PBEsol run on Zn₃O₂S in Imm2 finished: electron effective mass = 0.11 m_e
SCAN run on Sc₅In₂N₇ in C2/m, -2.25% (001) biaxial strain finished: electron effective mass = 0.41 m_e